## tetragonal PdPt2Al in P4/mmm
DFT (PBEsol) results
minimum optical phonon frequency ω_min at the Γ point (imaginary modes negative): 99.23 cm-1